harmonic transition-state theory on RPBE//rev-vdW-DF2 gives the reaction Ir(C2H4)2(acac)* → Ir(CH3C(O)CC(CH3)O)(C2H4)2* + H* on Ir(111) precovered with 5.0 C2H5 per nm² (1.61 nm² cell, acac: acetylacetonate) (remark: the barrier may be far too high, as the top wasn't joined to the reactant; any barrier to entering the layer is left out; no saddle, as the path falls straight to the products; may be too fast, as any rise to the separated fragments isn't counted) a log10 of the reactive sticking probability at 300 °C, assuming no blocking by the layer of -61.0.

PBEsol on HSE06 geometries gives the complex formed by a tantalum substitutional on hafnium and a silicon substitutional on hafnium (Ta_Hf–Si_Hf) in polar orthorhombic hafnium oxide in Pca21 (charge -2, spin 1/2, about C1 symmetry, nucleus: Si with 3 O at 1.75 to 1.83 Å, part of the defect, 3.6 Å from the atom with the most spin) (remark: the electron may be partly the host's own; the isotropic part lacks core polarization) an isotropic hyperfine interaction with the ²⁹Si nucleus of 1.40 MHz and an anisotropic HF interaction constant b for ²⁹Si (defined by A∥ = a + 2b) of -0.50 MHz.

harmonic transition-state theory on optB88-vdW//rev-vdW-DF2 gives the reaction Al(CH3CH(CH2)CH3)2* → Al(CH3CH(CH2)CH3)* + CH3CH(CH2)CH3* on Al-terminated D023-ZrAl3(110) (remark: the same calculation in rev-vdW-DF2 missed its lab check on barriers; no saddle, as the path falls straight to the products) a log10 of the reverse reaction rate per site in s⁻¹ at unit coverages and 300 °C of 11.6.

LC-ωPBE-D3(BJ)/SMD//B3LYP-D4 predicts that the aqueous cleavage of the Si-N bond of SiCl(OH)2-NHSiH3 (a cluster model of nitride with leftover Cl) by H2F3⁻ (1 M etchant, 3 more waters treated explicitly, associative channel) (remark: this method missed its lab check; the change with temperature is unreliable; ωB97M-V's Si-N barriers are far below those from measured etch rates) has a log10 of the reaction rate per bond in 1/s from the Eyring equation at 80 °C with 1 M etchant of 5.1.

r²SCAN+rVV10 predicts that a single HfOI2 sheet adopting the NbOI2 crystal structure (with the ferroelectric distortion removed, cell fully relaxed) (remark: not checked against measurements; it has no polar well) has a relative energy vs. the polar state of 0.0 meV per 8-atom cell.

DFT-LDA predicts that polar o-ZrO2 co-doped on the cation sublattice with Ga (3.12%) and V (3.12%) (zero stress, one Zr30GaVO64 SQS supercell, best unconstrained minimum-energy path found for switching 32 f.u.) (remark: not checked against measurements) has a polarization reversal barrier of 8.8 meV per formula unit.

HISS predicts that a carbon substitutional on oxygen (C_O) in magnesium oxide (total magnetization (μB): 2 for q = +2, 3 for q = +1) (remark: one charge is never the lowest (negative U); a lower electronic state was found; the carrier changes its orbital on the way; one vibration describes it poorly; from an extrapolated curve; such barriers missed their lab check, and real ones can be far lower) has a classical electron trapping barrier from configuration-coordinate potential energy curves, defect charge +2 before capture of 0.04 eV, a ΔE_b for e⁻ capture (Marcus), initial charge state +2 of 0.20 eV, a classical barrier for hole capture at charge state +1 (configuration-coordinate diagram) of 0.49 eV and a hole capture barrier from Marcus theory (initial charge state +1) of 0.35 eV.

PBEsol ΔSCF on r²SCAN+rVV10 geometries predicts that a Zr atom (in Cl3Zr; bonded to 3 Cl, and to 3 O of the surface) of the adsorbed product of the step O-H* + ZrCl4 → O-ZrCl3* + HCl on hydroxylated wurtzite ZnO(10-10) bearing terminal OH, bridging OH and H2O at 3.0, 3.0 and 3.0 per nm² respectively (adsorption density 0.75 nm⁻²) (remark: its lab check passed, but had no case like this; its calibration, in a metal, may not carry over; the product may have lower forms; less sure, as electrons probably drifted into a level that the hole pulls down; less sure for a transition metal in a compound) has a Zr 3d5/2 BE (vs. E_vac of the adsorbate-free surface, one-point calibration to experiment) of 186.39 eV.